{"formula": "rhombohedral KNa2CeI6", "sg": "#146", "xc": "r2SCAN+U", "magnetic moment on the cerium atom [μ_B]": 1.03}
{"formula": "trigonal YRhNpO6", "sg": "#163", "xc": "DFT (r2SCAN)", "magnetic moment on the neptunium atom [μ_B]": 1.07, "magnetic moment on the oxygen atom [μ_B]": -0.05}
{"formula": "TiVCrFe", "sg": "P4mm", "xc": "DFT (r2SCAN)", "magnetic moment on the titanium atom [μ_B]": -0.68, "magnetic moment on the vanadium atom [μ_B]": -1.36, "magnetic moment on the chromium atom [μ_B]": 1.71, "magnetic moment on the iron atom [μ_B]": 2.06}
{"formula": "Sc2CrGa3", "sg": "P63/mmc", "xc": "DFT (r2SCAN)", "magnetic moment on the scandium atom [μ_B]": -0.04, "magnetic moment on the chromium atom [μ_B]": 2.98, "magnetic moment on the gallium atom [μ_B]": -0.03}
{"formula": "tetragonal CrRh2Ir5", "sg": "#139", "xc": "DFT (r2SCAN)", "magnetic moment on the chromium atom [μ_B]": 2.29, "magnetic moment on the rhodium atom [μ_B]": -0.21}
{"formula": "orthorhombic CsRb2PuCl5", "sg": "#71", "xc": "r2SCAN+rVV10", "magnetic moment on the plutonium atom [μ_B]": 5.28}
{"formula": "cubic Ti3Zn3C", "sg": "#227", "xc": "DFT (r2SCAN)", "magnetic moment on the titanium atom [μ_B]": 0.20, "magnetic moment on the carbon atom [μ_B]": -0.04}
{"formula": "Fe4Ni5Rh4", "sg": "I4/m", "xc": "DFT (r2SCAN)", "magnetic moment on the iron atom [μ_B]": 3.23, "magnetic moment on the rhodium atom [μ_B]": 0.79}